At the r²SCAN level, tetragonal Co₃CrN₄ (space group I-42m) shows an unscreened free-carrier plasma energy ħω_p of 1.92 eV, a lowest unscreened intraband plasma energy over electric-field directions of 1.74 eV, a lowest volume plasmon energy Ep of 10.23 eV, a plasmonic quality factor −ε1/ε2 at 633 nm of 0.01, a solar absorptance αs (opaque) of 41 % and a luminous transmittance T_lum for a 10 nm thin film of 23 %.
At the r²SCAN level, antiperovskite Co₃GaN shows a V/N of 10 Å^3/atom.